DFT results

## CsPbSb (Imm2), temperature: 600, doping: 20
DFT-r2SCAN results
hole power factor ratio, most favourable axis to randomly oriented grains: 2.99